We ran LAK on Ag3Cu3Sn2 in Pm (remark: doubtful: it includes the strain energy of another functional's geometry) and found that its formation energy from the elements is 0.18 eV/atom.
We ran PET-OMat-S (machine-learned potential) on trigonal PbZnSeTe in P3m1 and found that its lowest ω_opt(Γ) (< 0 if imaginary) is 25.83 cm⁻¹.
When BeVMn in Ama2 (+1.5% biaxial strain in the (001) plane) is calculated with GGA-PBEsol, the density of states N(E) averaged over approximately EF ± 0.4 eV is 0.864 states/eV per atom and the average in-plane normal stress (+ tensile, − compressive) is 5.944 GPa.
When InW3 in Fm-3m is calculated with r²SCAN, the C44 is 145.6 GPa and the Poisson's ratio from the Hill-averaged bulk and shear moduli is 0.395.
We ran rSCAN on HgRuP2 in R3m and found that its density of states N(E) averaged over approximately EF ± 0.2 eV is 0.745 states/eV per atom and its mean carrier speed at the Fermi energy is 3.968 10⁵ m/s.
We ran SevenNet-0 (machine-learned potential) on rhombohedral GaInAsSb in R3m (uniaxial strain ∥ [0001]: +1.5%) and found that its lowest ω_opt(Γ) (< 0 if imaginary) is 50.29 cm⁻¹.
When orthorhombic NbWMoSi6 in Fmm2 (-2.4% biaxial strain parallel to (001)) is calculated with GGA-PBEsol, the density of states N(E) averaged over approximately EF ± 0.2 eV is 0.271 states/eV per atom, the strain energy per atom is 29.89 meV/atom and the average in-plane normal stress (+ tensile, − compressive) is -15.26 GPa.
When tetragonal Sb2NAs in P-4m2 is calculated with GGA-PBE (remark: without LO-TO splitting), the highest Γ-point phonon frequency is 300 cm⁻¹.
We ran GGA-PBEsol on trigonal HgCoOSe in P3m1 (remark: not the ground state; doubtful) and found that its net spin moment is 0.46 μB per atom.
When CrWN2 in P3m1 (P3m1 order with 6% unlike pairs) is calculated with WC, the density of states N(E) averaged over approximately EF ± 0.4 eV is 0.556 states/eV per atom.
When hexagonal AlSn in P6_3/mmc (lattice parameters set to GaSn values) is calculated with WC, the density of states N(E) averaged over approximately EF ± 0.2 eV is 0.468 states/eV per atom and the mean carrier speed at the Fermi energy is 10.46 10⁵ m/s.
When rhombohedral In3Ga2N5 in R3m is calculated with r2SCAN+SOC (remark: doubtful: it includes the strain energy of another functional's geometry), the formation energy from the elements is -0.22 eV/atom.
When Si5C4Ge in Cm (+2.4% biaxial strain in the (001) plane, other dimensions held) is calculated with GGA-PBEsol (remark: doubtful), the strain energy per atom is 15.31 meV/atom.
When CoNi2B3 in C2/m is calculated with r²SCAN, the volume is 7.8 A^3/atom.
When tetragonal Pb2CdSn2Te5 in P4mm is calculated with GGA-PBEsol, the formation energy from the elements is -0.15 eV/atom.
When Au3In2 in P-3m1 is calculated with r²SCAN, the density of states N(E) averaged over approximately EF ± 0.2 eV is 0.262 states/eV per atom.
When orthorhombic VPd3 in Fmmm is calculated with r²SCAN, the density of states N(E) averaged over approximately EF ± 0.4 eV is 0.853 states/eV per atom and the maximum atom-resolved spin moment is 1.637 μ_B.
When MgZnSe2 in P3m1 (+1.6% biaxial strain in the (0001) plane) is calculated with GGA-PBEsol, the volume is 24.7 A^3/atom.
We ran GGA-PBE on tetragonal MnFe3 in P4/mmm and found that its density of states N(E) averaged over approximately EF ± 0.2 eV is 0.987 states/eV per atom, its spin polarization near the Fermi level is 43.62 % and its maximum atom-resolved spin moment is 2.231 μ_B.
When a nanosheet of W2Mo2S5Se3 is calculated with GGA-PBEsol (remark: doubtful), the CBM depth below vacuum is 3.59 eV.
We ran GGA-PBEsol on monoclinic Ge2SiN4 in Cc (+3% biaxial strain parallel to (100)) and found that its a-axis lattice constant is 6.626 angstrom, its cell parameter along the b axis is 9.732 angstrom, its cell parameter along the c axis is 5.961 angstrom, its crystallographic density Dx is 4.897 g cm⁻³, its mean nearest-neighbour (NN) spacing is 1.799 angstrom and its shortest Ge–neighbor distance in the first coordination shell is 1.836 angstrom.
When PbHfO3 in P4mm is calculated with GGA-PBEsol, the lowest ω_opt(Γ) (< 0 if imaginary) is -53.54 cm⁻¹, the direction-averaged optical dielectric constant is 6.119, the n∞ (orientational average) is 2.474 and the birefringence Δn (ne − no) is -0.075.
When hexagonal WMo3N4 in P6_3mc is calculated with PET-OMAD-S (machine-learned potential), the volume is 9.9 A^3/atom.
We ran PET-OMat-S (machine-learned potential) on tetragonal Hf2TiVN4 in P4mm (-3.6% strain along the [100] axis, no transverse cell relaxation) and found that its strain energy per atom is 20.77 meV/atom and its σ (uniaxial, tension positive) is -17.88 GPa.